Simulation summary

At the r2SCAN+rVV10 level, trigonal Se(101̄0) deposited on cubic SrZrO₃(100) shows a work of separation of 0.620 J m⁻², a shortest interatomic distance across the interface of 1.88 Å and an interface dipole potential step ΔV of 1.80 eV.
According to r2SCAN+rVV10, rhombohedral SmSI(0001) deposited on tetragonal InGaAs₂(100) [zincblende (110)], coincidence cell 2 has a work of separation of 0.213 J m⁻², a shortest interatomic distance across the interface of 3.65 Å and an interface dipole potential step ΔV of -0.318 eV.
At the r2SCAN+rVV10 level, tetragonal NaMgAs(001) deposited on hexagonal MoTe₂(0001), coincidence cell 2 shows a work of separation of 0.329 J m⁻², a shortest interatomic distance across the interface of 3.26 Å and an interface dipole potential step ΔV of -1.06 eV.
At the r2SCAN+rVV10 level, I-4 Ni3P(110) on Fd-3m Ge(100) (remark: this method failed a lab check: work of separation) shows a work of separation of 2.15 J m⁻².